crystal & symmetry & system & functional & remark & result \\
\hline
Rb$_{3}$Mn$_{2}$Br$_{7}$ & I4/mmm & - & HISS & not the ground state & theoretical energy gap 3.8 eV \\
Ca$_{2}$RuZn$_{3}$ & R$\bar{3}$m & Na-for-Ca substitution, 1-in-8 replacement & r²SCAN & - & unit cell dimension a 5.488 angstrom; c 12.77 angstrom; mean distance between the dopant and its 16 nearest neighbours 3.182 angstrom; atomic volume change ΔΩ/Ω$_{0}$ -0.509 % \\